Calculated properties

| crystal | symmetry | case | functional | E_strain [meV atom⁻¹] | mean biaxial stress (tension positive) [GPa] |
|---|---|---|---|---|---|
| GdN | Fm-3m | +0.5% biaxial strain in the (110) plane | PET-OMat-S (machine-learned potential) | 0.710 | 1.486 |